Computed values

ZrWS2 (Pmm2) was studied in WC, where its electronic density of states near the Fermi level (within about 0.2 eV) equals 0.549 states/eV per atom and its avg. Fermi velocity v_F equals 4.630 10⁵ m/s.